Calculated properties

β-Si₃N₄(0001) surface terminated with 6.0 NH₂ and 6.0 NH per nm², band of the rock of NH2 bonded to two Si (one mode per cell) at the reacting site before the step N-MoF5* + N2H4 → N-MoF4(NHNH2)* + HF (earlier: MoF6 binds at N-H and loses F as HF; one surface proton had also moved), 1.5 nm² cell by rev-vdW-DF2 (remark: not checked against measurements; less sure, as it couples to atoms that were held) -> infrared intensity per cell for polarization perpendicular to the surface 1.6 km/mol
otherwise H-covered Si(001)-2×1, band of the umbrella of GeH3 bonded to Ge (2 modes per cell) at the reacting site after the step Ge2H6(g) → GeH3* + GeH3* (at the two atoms of one dimer (bare Ge and bare Ge)), 2.4 nm² cell by DFT (PBEsol) (remark: not checked against measurements; the product may have lower forms) -> infrared intensity per cell for polarization perpendicular to the surface 160 km/mol
α-cristobalite SiO₂(101) surface with 4.9 NH₂/nm², band of the C-H stretch of CH2 bonded to C and N (the lower in wavenumber of 2 such; 5 modes per cell) at the reacting site after the step N-H* + Hf(NEtMe)4 → N-Hf(NEtMe)3* + HNEtMe, 1.6 nm² cell by DFT (PBEsol) (remark: not checked against measurements; one of several forms of this termination; the product may have lower forms) -> infrared intensity per cell for polarization perpendicular to the surface 61 km/mol
bare AlN(10-10), band of the antisymmetric deformation of CH3 bonded to Al and Si (mixed with the antisymmetric deformation of CH3 bonded to Si; 2 modes per cell) at the reacting site after the step SiMe3(NMe2) → SiMe3* + NMe2*, 0.9 nm² cell by DFT (PBEsol) (remark: not checked against measurements; the product may have lower forms) -> infrared intensity per cell for polarization perpendicular to the surface 1.6 km/mol
hydroxylated monoclinic HfO2(-111), with 2.3 terminal OH and 2.3 bridging OH per nm², band of the O-H stretch of OH bonded to two Hf (one mode per cell) at the reacting site after the step O-H* + SiMe3(NMe2) → O-SiMe3* + HNMe2, 1.3 nm² cell by r2SCAN+rVV10 (remark: not checked against measurements; the product may have lower forms) -> infrared intensity per cell for polarization perpendicular to the surface 3.4 km/mol
Ge(100)-(2×1), with one H on each dimer atom, band of the symmetric Hf-N stretch of N bonded to two C and Hf (mixed with the rock of CH3 bonded to N; one mode per cell) at the reacting site after the step Ge-H* + Hf(NMe2)4 → Ge-Hf(NMe2)3* + HNMe2, 1.3 nm² cell by DFT (PBEsol) (remark: not checked against measurements; the product may have lower forms) -> infrared intensity per cell for polarization perpendicular to the surface 3.5 km/mol